Calculated properties

NbTe₄(100)/AlInAs₂(100) [zincblende (110)] contact | r²SCAN+rVV10 with HSE06 band edges (remark: this method failed a lab check: a barrier's change between two metals on one substrate) | electron barrier 0.79 eV | hole barrier 0.60 eV
Mg₂PN₃(100) on top of CuAlTe₂(110) | r²SCAN+rVV10 | work of separation 0.66 J/m² | shortest distance across 1.87 Å | interface dipole -1.85 eV